Calculated properties

* calcite-type CrBO₃, neutral chromium monovacancy, 40-atom cell: GGA-PBEsol calculated largest energy gap near the Fermi level 0.996 eV, calculated E_gap (HOMO-LUMO) 0.000 eV
* ordered MgSn₀.₅Ge₀.₅O₃ (space group R3, no. 146), antimony replacing tin, 1 in 4: GGA-PBE calculated largest energy gap near the Fermi level 2.203 eV, calculated E_gap (HOMO-LUMO) 0.000 eV
* InAl₂P₂As (space group P3m1, no. 156), cadmium replacing indium, 25% Cd: GGA-PBEsol (remark: doubtful: the moment doesn't fit the electron count, so bands are partly filled on this k-mesh) calculated largest energy gap near the Fermi level 0.435 eV, calculated E_gap (HOMO-LUMO) 0.000 eV
* Ge₂Si (space group Pmn2₁, no. 31): PBE0@PBE calculated largest energy gap near the Fermi level 1.681 eV, calculated E_gap (HOMO-LUMO) 1.681 eV
* NaLiSbNbO₆ (space group R3, no. 146), titanium replacing antimony, 1 in 4: r²SCAN calculated largest energy gap near the Fermi level 3.013 eV, calculated E_gap (HOMO-LUMO) 0.000 eV
* rock-salt ZnO (space group Fm-3m), neutral O vacancy, 32-atom cell: HSE06@PBE calculated largest energy gap near the Fermi level 2.123 eV, calculated E_gap (HOMO-LUMO) 2.123 eV; vs measured: undoped ZnO (wurtzite, P63mc): band gap 3.35 eV (300 K, direct)
* ordered Hf₀.₅Zr₀.₅O₂ (space group P4̄m2, no. 115), nitrogen replacing oxygen (next to 2 Hf), under -1% of biaxial strain in the (001) plane, 6.25% N: SCAN calculated largest energy gap near the Fermi level 3.235 eV, calculated E_gap (HOMO-LUMO) 0.777 eV
* Ga2Al3As5 (space group Cm), Si substituting for Ga (site 2 of 2), 1 in 6: r²SCAN calculated largest energy gap near the Fermi level 0.996 eV, calculated E_gap (HOMO-LUMO) 0.000 eV
* In3Al2P3As2 (space group Cm), neutral Al-on-In antisite (site 1 of 3), 30-atom cell: GGA-PBEsol calculated largest energy gap near the Fermi level 0.687 eV, calculated E_gap (HOMO-LUMO) 0.687 eV
* Zn2SSe (space group P-4m2), under +3% of biaxial strain in the (001) plane: LDA calculated largest energy gap near the Fermi level 1.033 eV, calculated E_gap (HOMO-LUMO) 1.033 eV
* palmierite-type Sr₃P₂O₈, neutral strontium monovacancy (10-fold site), 52-atom cell: GGA-PBE calculated largest energy gap near the Fermi level 5.503 eV, calculated E_gap (HOMO-LUMO) 0.000 eV
* trigonal SbI₃, zinc replacing antimony, 12.5% Zn: LDA calculated largest energy gap near the Fermi level 2.046 eV, calculated E_gap (HOMO-LUMO) 0.000 eV; vs measured: undoped SbI3 (R-3): band gap 2.3 eV